Simulation summary

TiAl<sub>2</sub>O<sub>5</sub> (space group Pnnm), at p = 5 GPa | DFT-PBEsol (remark: doubtful) | harmonic mean of the directional hole effective masses: 3.430 m₀
C<sub>7</sub>H<sub>7</sub>ClO<sub>4</sub> (space group P-1), +1.5% isotropic strain within the (010) plane | r²SCAN+D3(BJ) (remark: doubtful) | harmonic mean of the directional hole effective masses: 5.361 m₀
CdZn<sub>2</sub>Sn<sub>3</sub>S<sub>3</sub>Se<sub>3</sub> (space group Cm) | DFT-PBEsol | harmonic mean of the directional hole effective masses: 0.464 m₀
C<sub>7</sub>H<sub>8</sub>Cl<sub>2</sub>O<sub>4</sub> (space group C2) | rVV10 (remark: doubtful) | harmonic mean of the directional hole effective masses: 7.020 m₀
GaInCu<sub>2</sub>S<sub>4</sub> (space group I-42m), at p = 4.5 GPa | DFT (r2SCAN) | harmonic mean of the directional hole effective masses: 0.390 m₀
Cu<sub>3</sub>Au<sub>3</sub>P<sub>2</sub>S<sub>8</sub> (space group P1), in the Ag<sub>3</sub>Cu<sub>3</sub>P<sub>2</sub>S<sub>8</sub> lattice | DFT-PBEsol (remark: doubtful) | harmonic mean of the directional hole effective masses: 0.766 m₀
C<sub>4</sub>Br<sub>4</sub>S<sub>3</sub> (space group P-1), +1.5% isotropic strain within the (010) plane | HSE06+D3 (remark: doubtful) | harmonic mean of the directional hole effective masses: 3.311 m₀
C12H6N2O2S (space group P21/c), at 6 GPa | r²SCAN+D3(BJ) (remark: doubtful: the cell isn't fully relaxed) | harmonic mean of the directional hole effective masses: 1.905 m₀